DFT results

Sr$_2$Ca$_2$As$_2$S (space group I4/mmm) / DFT (PBEsol) / lowest optical phonon at the zone centre (negative if imaginary): -31.40 cm⁻¹